Calculated properties

Crystal, Symmetry, System, Functional, Remark, Result
wurtzite gallium mononitride, -, "Ga-site B adjacent to Ga-site Mn, charge +1, C1 symmetry, local vibrational mode: the 7th highest of 10, mostly of atoms other than the defect's B, in a phonon gap", r²SCAN, "its lab check passed, but had no case like this", wave number within the harmonic approximation 493 cm-1; harmonic local-mode frequency with boron-10 substituted for the defect's boron-11 atom 494 cm-1; harmonic frequency with ¹⁵N substituted for a nearby ¹⁴N atom 487 cm-1
H-passivated Si(100)-2×1 surface made up of H–Si–Si–H dimers, -, "band of the C-C stretch of CH bonded to two C and Ru (mixed with the bend of CH bonded to two C and Ru; the 2nd highest in wavenumber of 3 such; one mode per cell) at the reacting site after the step Si-H* + Ru(EtCp)(dmpd) → Si-Ru(EtCp)* + Hdmpd (dmpd = 2,4-dimethylpentadienyl), 1.2 nm² supercell", rev-vdW-DF2, the product may have lower forms, average length of the stretching bonds 1.427 angstrom
bare Ru(0001), -, "C atom (bonded to 2 H, N and C) of intact adsorbed HNEtMe, coverage 0.99 per nm²", r2SCAN on r2SCAN+rVV10 geometries, -, "ground-state q_Bader(C) 0.32 e; Bader charge on core-ionised C, counting the hole's positive charge -0.77 e; change in adsorbate Bader electron population from the ground state to the core-hole state (overestimates electron transfer) 0.42"
reaction Ni(dmap)2* → Ni(dmap)* + dmap* on Al/Ni-terminated NiAl(110) precovered with 4.9 C2H5 per nm², -, "1.64 nm² cell, dmap: 1-dimethylamino-2-propoxide", harmonic transition-state theory on RPBE//rev-vdW-DF2, "the layer rearranges into a higher form than its reference, and a lower one may exist; the saddle is mainly another motion than the bond's breaking; may be too fast, as any rise to the separated fragments isn't counted; DFT didn't follow the whole path; the reactant is unbound in this method, so this means little", log10 kf(200 °C) in s⁻¹ -12.9; log10 kf(300 °C) in s⁻¹ -8.5; log10 kf(400 °C) in s⁻¹ -5.3
interstitial O near the interface of amorphous HfO2 on amorphous InGa3Zn2O8, -, "3.1 Å into the amorphous HfO2 from interface 1, bonded to 1 Hf + 2 O at charge +2, bonded to 4 Hf at charge -2, Fermi level at the VBM of amorphous InGa3Zn2O8, against O2 molecules", r²SCAN, one site in one model; includes a wider rearrangement of the stack; not converged with the cell's size; its depth differs with its charge; not checked against measurements, formation energy (q = -1) 1.86 eV
tetragonal (P42/nmc) Hf0.5Zr0.5O2 with Al on 3.12% of the cation sites and H on 1.56% of the anion sites, -, "stress-free, one quasi-random Zr16Hf15AlO63H cell", GGA-PBEsol, "the same calculation in r2SCAN+rVV10 missed its lab check; the cell is held, and may deform if free; functionals disagree widely", mean static relative permittivity at constant strain 54.5; lowest principal static dielectric constant at constant strain 19.5; second-largest principal static permittivity at constant strain 68.6; highest principal component of the static clamped-strain permittivity 75.3
protolytic cleavage of a ligand from RuCl₄ by CH₃CH(CH₃)OH yielding Ru(CH₃CH(CH₃)O)Cl₃ and HCl in the gas phase, -, -, PBE0-D3(BJ)//ωB97X-D3(BJ), the same calculation in ωB97M-V missed its lab check on transition metals' reaction enthalpies; a ground state's spin is unsure, ΔrH(298 K) 13.2 kJ/mol
In-Zn-O in the amorphous phase (In:Zn at. ratio 2:1), -, "O atom (bonded to 3 In; to 3 In and 1 Zn without the defect; 3.33 Å from the defect) at interstitial H (charge -1; as H on metal; nearest metals Zn at 1.6 Å, Zn at 2.4 Å, In at 2.7 Å, In at 3.3 Å and In at 3.4 Å)", HSE06 on r2SCAN geometries, "such values missed their lab check; a learned potential made the glass; usually not the lowest form at this charge; the sign means little, as η is near 1", ¹⁷O quadrupole coupling constant (C_Q) -3.87 MHz
gaseous SiMe2(OMe), -, name: methoxodimethylsilicon, binary-encounter-Bethe (BEB) theory on G0W0 levels//ωB97X-D3(BJ), this method missed its lab check, maximum total electron-impact ionization cross section 14.7 Å²
unsupported (101) nanosheet comprising 6 cationic layers of t-Hf₀.₅Zr₀.₅O₂ (P42/nmc), -, "indexed on a 3.6 × 3.6 × 5.2 Å cell, Hf and Zr in alternate planes, with 2 H2O taken up on each face, doped with 2 La for Hf and 1 O vacancy per 45 Å² cell, dopants in the middle layers", LDA on r2SCAN+rVV10 geometries, not checked against measurements; the doped film is only metastable; sensitive to the arrangement of H; its sign can depend on which middle layer the dopants took, doping-induced change in the work function difference between faces (initially higher vacuum-level face minus initially lower) -0.03 eV
zinc-blende AlAs, F-43m, "Cr on Al's site, in its lowest form at each charge", r²SCAN, not checked against measurements, isotropic elastic dipole in charge state +1 with the Fermi level at the VBM (positive for lattice expansion) -0.4 eV
the reaction NH3* → NH2* + H* on Ir(211) precovered with 1.6 (MeCp) per nm², -, 1.82 nm² cell, harmonic transition-state theory on RPBE//rev-vdW-DF2, any barrier to entering the layer is left out, "log10(sr) at 300 °C, with sr the reactive sticking coefficient without blocking by the layer -4.5"
antipolar orthorhombic (Pbca) ZrO₂ co-doped with 6.25 cat.% Ge and 6.25 cat.% Ti, -, "fully relaxed Zr₂₈Ge₂Ti₂O₆₄ supercell, one special quasi-random structure", r2SCAN+rVV10, not checked against measurements, "shortest axis of the pseudocubic unit cell 4.996 angstrom; pseudocubic lattice parameter bpc, with apc ≤ bpc ≤ cpc 5.062 angstrom; maximum pseudocubic lattice parameter 5.215 angstrom"
zinc-blende CdTe, F-43m, "Cl on Te's site next to Na on Cd's site, charge 0, C3v symmetry, atom: the defect's Cl, with 1 Na and 3 Cd as neighbours", r²SCAN, the cell may be too small, "Einstein frequency along the stiffest axis (all other atoms fixed) 142 cm-1; Einstein-oscillator wavenumber ν̃_E for one atom vibrating along its second-stiffest axis in an otherwise rigid lattice 107 cm-1; ν̃_E (softest axis, all other atoms fixed) 103 cm-1"
N vacancy with added H near the HfO₂/GaN(0001) interface, -, 1.5 Å into the GaN from its (0001) gallium-face interface with HfO₂ (interface 1), HISS, one site in one model; includes a wider rearrangement of the stack; its depth differs with its charge; the same calculation in HSE06 missed its lab check, "Et − Ev (0/-2), GaN 3.87 eV"
B-doped anatase TiO₂ (3 B substituting for Ti and 1 interstitial B per 16 formula units), -, "most favorable arrangement found, P1 symmetry, no external stress, a ≤ b in the ideal anatase frame", r2SCAN+rVV10, not checked against measurements; includes local shifts around the defects, "mean Ti polar displacement along the a axis 0.016 angstrom; site-averaged Ti polar displacement δb 0.033 angstrom; average polar displacement of Ti along c 0.005 angstrom; ionic polarisation (point-charge model, formal valences) 12.2 μC/cm²"
cubic BN (F-43m) doped with Se on 3.12% of the N sites (2.7×10²¹ cm⁻³), -, "periodically repeated neutral dopants, lattice constants fixed at the undoped r2SCAN values, no SOC", LAK on r2SCAN geometries, the same calculation in HSE06 missed its lab check, electron conductivity effective mass 0.458 m0; Drude plasma frequency 2.83 eV
reaction MoH2Cp2* → MoHCp2* + H* on Mo(110), -, -, RPBE//rev-vdW-DF2, "this method puts whole depositions too far uphill; an adsorbate's ring lies on the surface, and has nearly left its metal", reaction energy at infinite separation of the adsorbed species -0.21 eV
SiHCl₃* → SiHCl₂* + Cl* over Si-terminated CoSi₂(111) in the presence of 1.3 iPr-amd per nm², -, "1.49 nm² cell, iPr-amd: N,N'-diisopropylacetamidinate", RPBE//rev-vdW-DF2, the clean surface's cell may differ in width; it binds differently on the clean surface, "ETS(covered) − ETS(clean), both relative to the gas phase 0.84 eV"
adsorbate-free W(110), -, "C atom (bonded to 2 O and C, and to W of the surface) of intact adsorbed CF3COOH, at a coverage of 0.88/nm²", r2SCAN ΔSCF on r2SCAN+rVV10 geometries, "its lab check passed, but had no case like this", "binding energy of the C 1s photoemission line (zero at the Fermi level, calibrated using one measured line) 286.84 eV"
Ga-Zn-O in the amorphous phase (Ga:Zn at. ratio 2:1), -, "Ga atom (bonded to 5 O at 1.88 to 1.96 Å), defect-free quenched configuration #8", HSE06 on r2SCAN geometries, such values missed their lab check; a learned potential made the glass, ⁷¹Ga quadrupolar coupling constant C_Q -17.0 MHz
o-Hf₀.₅Zr₀.₅O₂ (Pca2_1) anion-codoped with N (1.56% of the anion sites) and F (1.56% of the anion sites), -, "fully relaxed at zero stress, one Hf₁₆Zr₁₆O₆₂NF special quasirandom structure, uniform switching path that exchanges the polar and spacer layers", HSE06 on r2SCAN+rVV10 geometries, "not checked against measurements; may be too low, as this method's own top may lie elsewhere; another path to the same state is lower", barrier height for polarization switching 63.5 meV per formula unit
copper, No. 225, "isolated 1.07 nm thick (100) slab, 6 atomic layers thick, top surface covered by an ordered chlorine overlayer at 7.8 atoms nm⁻², T = 300 K, current ∥ [011]", RPBE on rescaled r2SCAN geometries, not checked against measurements, ballistic conductance per unit width 9.40 G₀/nm; Sharvin conductance per unit area 0.661 ×10¹⁵ S/m²; ratio of ballistic conductance per cross-sectional area to that of the bulk 0.591; (σ/τ)/(σ/τ)_bulk at equal constant τ 0.478; ballistic conductance ratio G/G_clean (same crystallographic direction) 0.598
substitutional fluorine impurity (F_O) in an amorphous oxide of Ga and Zn in the atomic ratio 1:2, -, "averaged over sites, Fermi level at EC, chemical potentials from ½F₂ and ½O₂", r²SCAN, a learned potential made the glass; not checked against measurements, "defect formation energy, q = +1 -0.74 eV"
"Ti(NMe2)4 adsorbed on Ge(100)-(2×1), with one OH and one H on each dimer, and every OH on the same side of the row", -, "coverage 0.78 per nm², intact", r2SCAN+rVV10, "not checked against measurements; at best metastable, as a reacted form is lower in r2SCAN+rVV10", "adsorption energy, defined as E(adsorbate/surface) − E(surface) − E(free adsorbate) -1.03 eV"
Si₀.₅Ge₀.₅(100)-2×1 with one H saturating the dangling bond of each dimer atom, -, "etch step F2(g) → F (on the site's neighbour Si) + F (on the site's own Si), with the surface's Si-Si (the named bond) parted (the first reaction of F2 near the Si-Si back bond of (*GeH)(*Si)2SiH), near the site: one Si that starts bonded to Si at 2.35, Si at 2.36, Si at 2.40 and Ge at 2.41 Å, 1.22 nm² cell", r2SCAN+rVV10, "its k-points omit Γ, so the gap may be too wide; one random arrangement of the alloy", "energy of the highest occupied state of the initial slab, referenced to vacuum -5.06 eV; lowest unoccupied level of the slab relative to the vacuum level before reaction -3.38 eV"
Ga-Zn-O in the amorphous phase (Ga:Zn at. ratio 1:1), -, "Zn atom (bonded to 4 O; 3.32 Å from the defect) at interstitial H (charge -1; as H on metal; nearest metals Zn at 1.6 Å, Zn at 1.8 Å, Ga at 3.1 Å, Ga at 3.1 Å and Zn at 3.3 Å)", r²SCAN, such values missed their lab check; a learned potential made the glass; usually not the lowest form at this charge, C_Q(⁶⁷Zn) -21.4 MHz; electric-field-gradient (EFG) asymmetry η 0.54
Au on Zr's site in amorphous Zr41Si11N48, -, mean over sites, r²SCAN, a learned potential made the glass, net Bader charge of Au -0.47 e; VB(Au) 23.5 Å³; local magnetic moment of Au 0 μB; nearest-neighbor distance of Au 2.20 angstrom
"F-terminated diamond(100)-(2×1), one F per dimer atom", -, "etch step (*C)2(*CF)CF + HF(g) → (*C)(*CF)CF2 + *CH (HF breaking the C-C back bond), 1.01 nm² supercell", HSE06-D3(BJ)//r2SCAN+rVV10, "its k-points omit Γ, so the gap may be too wide", "calculated thin-slab energy gap before the reaction step, taking surface states into account 4.50 eV; energy of the highest occupied state of the initial slab, referenced to vacuum -9.37 eV; lowest unoccupied level of the slab relative to the vacuum level before reaction -4.86 eV; calculated electronic band gap of the thin slab in the transition structure, with surface states included 3.83 eV; calculated Eg of the thin slab with adsorbed products, surface states included 4.42 eV"
tetragonal (P42/nmc) HfO2 with Ca on 3.12% of the cation sites and Mo on 3.12% of the cation sites, -, "stress-free, one quasi-random Hf30CaMoO64 cell", r2SCAN+rVV10, -, mean Born charge of calcium 2.52 e; mean Born charge of hafnium 5.27 e; mean Born charge of molybdenum 5.66 e; mean Born charge of oxygen -2.60 e
non-crystalline In–Ga–Zn oxide with [In]:[Ga]:[Zn] = 1:3:6, -, "O atom (bonded to 1 Ga and 3 Zn; 3.09 Å from the defect) at an O vacancy (charge +2; the missing O was bonded to 4 Zn; nearest metals Zn at 2.1 Å, Zn at 2.6 Å, Zn at 2.8 Å, Zn at 2.9 Å and Ga at 3.5 Å)", r²SCAN, such values missed their lab check; a learned potential made the glass, ¹⁷O quadrupole coupling constant (C_Q) 4.08 MHz; electric-field-gradient (EFG) asymmetry η 0.55
β-Si3N4(0001) with 6.0 NH2 and 6.0 NH per nm², -, "Zr atom (in a molecule with no bond to the surface; bonded to 4 N) of intact adsorbed Zr(NMe2)4, coverage 0.67 per nm²", PBEsol ΔSCF on r2SCAN+rVV10 geometries, "its lab check passed, but had no case like this; its calibration, in a metal, may not carry over; less sure for a transition metal in a compound", "Zr 3d5/2 binding energy (referenced to the vacuum level of the adsorbate-free surface, calibrated to one measured line) 184.31 eV"